First-principles data

Zr5TiN6 (space group C2/m), +3% uniaxial strain along [001]; PBEsol; cell volume per atom 11.6 Å^3/atom
rhombohedral NiFe (space group No. 166); revPBE; magnetic moment 1.68 μB/atom [lab value: Fe0.5Ni0.5 (alloy, Fm-3m): saturation moment per atom = 1.56 μB (single crystal, 300 K, disordered, volume magnetization)]